r²SCAN run on KNaEuTaO5 (P4/nmm, tetragonal) finished: average phonon frequency of the K atoms = 109 cm^-1, average phonon frequency of the Na atoms = 240 cm^-1, average phonon frequency of the Eu atoms = 133 cm^-1, average phonon frequency of the Ta atoms = 189 cm^-1, average phonon frequency of the O atoms = 415 cm^-1
HSE06 + SOC run on Na2B2O4(OH)4·6H2O (P-1, triclinic), p-type carriers (remark: The holes are so heavy that they may hop rather than move in bands, which the calculation assumes) finished: 600 K Seebeck coefficient when doped to 1e+18 carriers per cubic centimeter = 772 μV/K, 600 K Seebeck coefficient when doped to 1e+19 carriers per cubic centimeter = 574 μV/K, 600 K Seebeck coefficient when doped to 1e+20 carriers per cubic centimeter = 374 μV/K, 600 K Seebeck coefficient when doped to 1e+21 carriers per cubic centimeter = 167 μV/K
HSE06 + SOC run on ZnGaAlTe2Se2 (P1, triclinic), electrons in the conduction band finished: 900 K Seebeck coefficient when doped to 1e+18 carriers per cubic centimeter = -622 μV/K, 900 K Seebeck coefficient when doped to 1e+19 carriers per cubic centimeter = -426 μV/K, 900 K Seebeck coefficient when doped to 1e+20 carriers per cubic centimeter = -244 μV/K, 900 K Seebeck coefficient when doped to 1e+21 carriers per cubic centimeter = -107 μV/K
r²SCAN run on Cu2MnHfS4 (I-42m) finished: one-dimensional r.m.s. amplitude of vibration of copper atoms at 298 K = 0.151 Å, one-dimensional r.m.s. amplitude of vibration of manganese atoms at 298 K = 0.126 Å, one-dimensional r.m.s. amplitude of vibration of hafnium atoms at 298 K = 0.102 Å, one-dimensional r.m.s. amplitude of vibration of sulfur atoms at 298 K = 0.116 Å